Calculated properties

We ran HSE06 + Boltzmann transport with a constant mean free path on BaAl$_{2}$ (Fd$\bar{3}$m) (geometry optimized at the r²SCAN level) (remark: the same calculation in r2SCAN missed its lab check; the mean Hall coefficient's sign depends on the scattering that is assumed) and found that its ordinary weak-field Hall coefficient at 295 K (negative if electron-like) is 4.22 ×10⁻¹⁰ m³/C.

We ran r²SCAN + Boltzmann transport with a constant relaxation time on ZrSn$_{2}$ (Fddd) (crystal structure from r²SCAN, cell edges a, b, c in order of increasing length) (remark: this method missed its lab check on Hall coefficients for a constant mean free path; the mean Hall coefficient's sign depends on the scattering that is assumed) and found that its ordinary weak-field Hall coefficient at 295 K (negative if electron-like) (field along a) is -1.09 ×10⁻¹⁰ m³/C, its ordinary weak-field Hall coefficient at 295 K (negative if electron-like) (field along b) is -1.62 ×10⁻¹⁰ m³/C, its ordinary weak-field Hall coefficient at 295 K (negative if electron-like) (field along c) is -1.79 ×10⁻¹⁰ m³/C and its ordinary weak-field Hall coefficient at 295 K (negative if electron-like) (averaged over directions) is -1.50 ×10⁻¹⁰ m³/C.

We ran r²SCAN + Boltzmann transport with a constant relaxation time on Nb3Te (Pm-3n) (r2SCAN structure) (remark: this method missed its lab check on Hall coefficients for a constant mean free path) and found that its ordinary weak-field Hall coefficient at 295 K (negative if electron-like) is -3.81 ×10⁻¹⁰ m³/C.

We ran HSE06 + Boltzmann transport with a constant relaxation time on V$_{2}$H (I4$_{1}$/amd) (geometry optimized at the r²SCAN level) (remark: the same calculation in r2SCAN missed its lab check on Hall coefficients for a constant mean free path) and found that its ordinary weak-field Hall coefficient at 295 K (negative if electron-like) (field along a) is 1.41 ×10⁻¹⁰ m³/C, its ordinary weak-field Hall coefficient at 295 K (negative if electron-like) (field along c) is 1.34 ×10⁻¹⁰ m³/C and its ordinary weak-field Hall coefficient at 295 K (negative if electron-like) (averaged over directions) is 1.38 ×10⁻¹⁰ m³/C.

When Ba$_{2}$NiSi$_{3}$ (P$\bar{6}$2m) (geometry optimized at the r²SCAN level) is calculated with r²SCAN + Boltzmann transport with a constant mean free path (remark: this method missed its lab check; the mean Hall coefficient's sign depends on the scattering that is assumed; so anisotropic that a polycrystal's value can lie far from the mean), the ordinary weak-field Hall coefficient at 295 K (negative if electron-like) (field along a) is -1.41 ×10⁻¹⁰ m³/C, the ordinary weak-field Hall coefficient at 295 K (negative if electron-like) (field along c) is -12.5 ×10⁻¹⁰ m³/C and the ordinary weak-field Hall coefficient at 295 K (negative if electron-like) (averaged over directions) is -5.12 ×10⁻¹⁰ m³/C.

We ran HSE06 + Boltzmann transport with a constant mean free path on Li$_{2}$AgSn (Fm$\bar{3}$m) (geometry optimized at the r²SCAN level) (remark: the same calculation in r2SCAN missed its lab check; the lattice has imaginary phonons at 295 K in one or more functionals) and found that its ordinary weak-field Hall coefficient at 295 K (negative if electron-like) is 0.838 ×10⁻¹⁰ m³/C.

We ran r²SCAN + Boltzmann transport with a constant mean free path on ZrIn$_{3}$ (I4/mmm) (geometry optimized at the r²SCAN level) (remark: this method missed its lab check; the bands' parts of the mean Hall coefficient nearly cancel, so unequal scattering could change even its sign; so anisotropic that a polycrystal's value can lie far from the mean) and found that its ordinary weak-field Hall coefficient at 295 K (negative if electron-like) (field along a) is -1.40 ×10⁻¹⁰ m³/C, its ordinary weak-field Hall coefficient at 295 K (negative if electron-like) (field along c) is -1.25 ×10⁻¹⁰ m³/C and its ordinary weak-field Hall coefficient at 295 K (negative if electron-like) (averaged over directions) is -1.35 ×10⁻¹⁰ m³/C.

We ran LAK + Boltzmann transport with a constant relaxation time on TaSiAs (P4/nmm) (r2SCAN structure) (remark: the same calculation in r2SCAN missed its lab check on Hall coefficients for a constant mean free path; the mean Hall coefficient's sign depends on the scattering that is assumed) and found that its ordinary weak-field Hall coefficient at 295 K (negative if electron-like) (field along a) is -3.25 ×10⁻¹⁰ m³/C, its ordinary weak-field Hall coefficient at 295 K (negative if electron-like) (field along c) is -4.05 ×10⁻¹⁰ m³/C and its ordinary weak-field Hall coefficient at 295 K (negative if electron-like) (averaged over directions) is -3.52 ×10⁻¹⁰ m³/C.

When Nb$_{2}$Se (C2/m) (r2SCAN-optimized geometry with lattice parameters b < c < a) is calculated with HSE06 + Boltzmann transport with a constant mean free path (remark: the same calculation in r2SCAN missed its lab check), the ordinary weak-field Hall coefficient at 295 K (negative if electron-like) (averaged over directions) is -7.24 ×10⁻¹⁰ m³/C.

We ran r²SCAN+SOC + Boltzmann transport with a constant mean free path on YCoC$_{2}$ (Amm2) (crystal structure from r²SCAN, cell edges a, b, c in order of increasing length) (remark: the same calculation in r2SCAN missed its lab check; the mean Hall coefficient's sign depends on the scattering that is assumed) and found that its ordinary weak-field Hall coefficient at 295 K (negative if electron-like) (field along a) is 7.48 ×10⁻¹⁰ m³/C, its ordinary weak-field Hall coefficient at 295 K (negative if electron-like) (field along b) is 1.09 ×10⁻¹⁰ m³/C, its ordinary weak-field Hall coefficient at 295 K (negative if electron-like) (field along c) is -10.7 ×10⁻¹⁰ m³/C and its ordinary weak-field Hall coefficient at 295 K (negative if electron-like) (averaged over directions) is -0.725 ×10⁻¹⁰ m³/C.

When L10 VRh (geometry optimized at the r²SCAN level) is calculated with r²SCAN + Boltzmann transport with a constant mean free path (remark: this method missed its lab check; the lattice has imaginary phonons at 295 K in one or more functionals), the ordinary weak-field Hall coefficient at 295 K (negative if electron-like) (field along a) is 0.912 ×10⁻¹⁰ m³/C, the ordinary weak-field Hall coefficient at 295 K (negative if electron-like) (field along c) is 0.400 ×10⁻¹⁰ m³/C and the ordinary weak-field Hall coefficient at 295 K (negative if electron-like) (averaged over directions) is 0.741 ×10⁻¹⁰ m³/C.

We ran HSE06 + Boltzmann transport with a constant relaxation time on Hf$_{3}$Cu$_{4}$Si$_{2}$ (P$\bar{6}$2m) (geometry optimized at the r²SCAN level) (remark: the same calculation in r2SCAN missed its lab check on Hall coefficients for a constant mean free path; the mean Hall coefficient's sign depends on the scattering that is assumed) and found that its ordinary weak-field Hall coefficient at 295 K (negative if electron-like) (field along a) is -1.64 ×10⁻¹⁰ m³/C, its ordinary weak-field Hall coefficient at 295 K (negative if electron-like) (field along c) is 4.61 ×10⁻¹⁰ m³/C and its ordinary weak-field Hall coefficient at 295 K (negative if electron-like) (averaged over directions) is 0.444 ×10⁻¹⁰ m³/C.

When L21 Ni$_{2}$ZrGa (geometry optimized at the r²SCAN level) is calculated with HSE06 + Boltzmann transport with a constant mean free path (remark: the same calculation in r2SCAN missed its lab check; the lattice has imaginary phonons at 295 K in one or more functionals; the mean Hall coefficient's sign depends on the scattering that is assumed), the ordinary weak-field Hall coefficient at 295 K (negative if electron-like) is -0.058 ×10⁻¹⁰ m³/C.

When Li7Sn2 (Cmmm) (r2SCAN structure, axes c < a < b) is calculated with HSE06 + Boltzmann transport with a constant relaxation time (remark: the same calculation in r2SCAN missed its lab check on Hall coefficients for a constant mean free path; a component's sign depends on the scattering that is assumed; so anisotropic that a polycrystal's value can lie far from the mean), the ordinary weak-field Hall coefficient at 295 K (negative if electron-like) (field along a) is -6.25 ×10⁻¹⁰ m³/C, the ordinary weak-field Hall coefficient at 295 K (negative if electron-like) (field along b) is 1.34 ×10⁻¹⁰ m³/C, the ordinary weak-field Hall coefficient at 295 K (negative if electron-like) (field along c) is -15.7 ×10⁻¹⁰ m³/C and the ordinary weak-field Hall coefficient at 295 K (negative if electron-like) (averaged over directions) is -6.88 ×10⁻¹⁰ m³/C.

When LiLuSn (P63mc) (r2SCAN structure) is calculated with LAK + Boltzmann transport with a constant relaxation time (remark: the same calculation in r2SCAN missed its lab check on Hall coefficients for a constant mean free path; a component's sign depends on the scattering that is assumed), the ordinary weak-field Hall coefficient at 295 K (negative if electron-like) (field along a) is 1.25 ×10⁻¹⁰ m³/C, the ordinary weak-field Hall coefficient at 295 K (negative if electron-like) (field along c) is 13.1 ×10⁻¹⁰ m³/C and the ordinary weak-field Hall coefficient at 295 K (negative if electron-like) (averaged over directions) is 5.20 ×10⁻¹⁰ m³/C.

We ran PBEsol + Boltzmann transport with a constant mean free path on 4H-Ag (geometry optimized at the r²SCAN level) (remark: the same calculation in r2SCAN missed its lab check) and found that its ordinary weak-field Hall coefficient at 295 K (negative if electron-like) (field along a) is -0.764 ×10⁻¹⁰ m³/C, its ordinary weak-field Hall coefficient at 295 K (negative if electron-like) (field along c) is -0.428 ×10⁻¹⁰ m³/C and its ordinary weak-field Hall coefficient at 295 K (negative if electron-like) (averaged over directions) is -0.652 ×10⁻¹⁰ m³/C.